compound; space group; system; functional; result
galena (lead monosulfide); -; B on the Pb site; DD-RSH-CAM; "shortest B–S separation, defect charge +1 1.82 angstrom; displacement of B from the lattice site in charge state +1 1.41 angstrom"
Ge4SeS3; P-1; B on the Ge site, ordered alloy, Wyckoff position 2i with 2 S and 1 Se neighbors at an average distance of 2.47 Å; r²SCAN+rVV10; "shortest B–S separation, defect charge +1 1.81 angstrom; displacement of B from the lattice site in charge state +1 1.13 angstrom; shortest B–S separation, defect charge -1 1.88 angstrom; displacement of B from the lattice site in charge state -1 1.56 angstrom"